Calculated properties

r2SCAN on r2SCAN+rVV10 geometries run on free-standing (101) slab of tetragonal (P42/nmc) Hf0.5Zr0.5O2 with 5 cation layers, orientation referred to a 3.6 Å × 3.6 Å × 5.2 Å cell, cation planes alternately Hf and Zr, peroxide formed by adding 4 O per 45 Å² to each face (remark: not checked against measurements; it may have no barrier to the lower form; only metastable) finished: specific surface energy (mean of both faces, relative to the crystal and free O2 at 0 K) = 2.05 J m-2, energy with respect to the bulk monoclinic (P21/c) phase and isolated O2 at 0 K = 690.1 meV per cation, unsigned vacuum potential jump ΔV_vac between opposite faces = 0.07 eV
r2SCAN on r2SCAN+rVV10 geometries run on free-standing fluorite (Fm-3m) CeO2(100) slab with 4 cation layers, zero adsorbate coverage (remark: not checked against measurements) finished: specific surface energy (mean of both faces) = 1.64 J m-2, film energy relative to the bulk cubic (fluorite, Fm-3m) phase = 754.5 meV per cation, unsigned vacuum potential jump ΔV_vac between opposite faces = 0.01 eV
r2SCAN+rVV10 run on free-standing (112) slab of tetragonal (P42/nmc) ZrO2 with 8 cation layers, hkl in the 3.6 × 3.6 × 5.2 Å cell setting, O → 2 F substitution at a coverage of 2 per 37 Å² on each surface (remark: not checked against measurements; it may have no barrier to the lower form; only metastable) finished: specific surface energy (mean of both faces, relative to the crystal and free HF and H2O at 0 K) = -0.46 J m-2, E_rel w.r.t. bulk monoclinic P21/c, HF(g) and H2O(g) at 0 K = -70.5 meV per cation, E − E_min (E_min: lowest energy found for this film) = 5 meV per cation, unsigned vacuum potential jump ΔV_vac between opposite faces = 0.00 eV
LDA on r2SCAN+rVV10 geometries run on free-standing (101) slab of tetragonal (P42/nmc) HfO2 with 5 cation layers, hkl in the 3.6 × 3.6 × 5.2 Å cell setting, O → 2 F substitution at a coverage of 4 per 45 Å² on each surface (remark: not checked against measurements; it may have no barrier to the lower form; only metastable) finished: specific surface energy (mean of both faces, relative to the crystal and free HF and H2O at 0 K) = -1.08 J m-2, E_rel w.r.t. bulk monoclinic P21/c, HF(g) and H2O(g) at 0 K = -185.9 meV per cation
one-shot HSE06 on r2SCAN+rVV10 orbitals and geometries run on unsupported ultrathin film of alpha-phase Al2O3 (corundum, R-3c) consisting of 6 cation layers parallel to (11-20), hkl in the 4.8 × 4.8 × 13.0 Å cell setting, O → 2 Cl substitution at a coverage of 1 per 36 Å² on each surface (remark: not checked against measurements) finished: specific surface energy (mean of both faces, relative to the crystal and free HCl and H2O at 0 K) = 1.50 J m-2, energy above bulk α (corundum, R-3c) plus free HCl and H2O at 0 K = 277.4 meV per cation, ΔE_rxn per O exchanged for 2 Cl (clean-slab reference, HCl consumed, H2O formed, negative if favored) = -1.390 eV, Δ(E_vac − E_VBM) relative to the bare film (bulk VBM, mean of the two faces) = -0.49 eV
PBEsol on r2SCAN+rVV10 geometries run on substrate-free (10-11) slab of 6 cation planes cut from hexagonal La2O3 (space group P-3m1), orientation referred to a 3.9 Å × 3.9 Å × 6.1 Å cell, 2×1 periodic cell, after adsorption of 5 H2O per 55 Å² on each face (remark: the same calculation in r2SCAN+rVV10 missed its lab check) finished: specific surface energy (mean of both faces, relative to the crystal and free H2O at 0 K) = -0.85 J m-2, reaction energy per H2O taken up by the bare film (negative if exothermic) = -1.394 eV
LDA on rescaled PBEsol geometries run on cobalt metal (Co) (space group P6_3/mmc, hexagonal), (20-21) surface, unreconstructed stepped surface, (10-10) terraces with closely spaced top two planes, edge termination second lowest in PBEsol energy, with 6-fold coordinated Co as its least coordinated atom (remark: not checked against measurements) finished: specific surface energy = 3.45 J m-2 [experiment: Co (Fm-3m): mean surface energy 2.282 J/m² (high temperature, near melting point)]
r2SCAN+rVV10 on rescaled PBEsol geometries run on TiN (space group Fm-3m), (375) surface, unreconstructed, vicinal to Ti-ended (111), lowest-energy edge termination in PBEsol at midway chemical potentials, whose least coordinated atom is Ti with 3 neighbours, with 1 more N atom per period than the crystal and its terraces would have (remark: not checked against measurements; run without spin, though a magnetic state lies lower) finished: specific surface energy (chemical potentials midway between the pure elements' limits) = 3.68 J m-2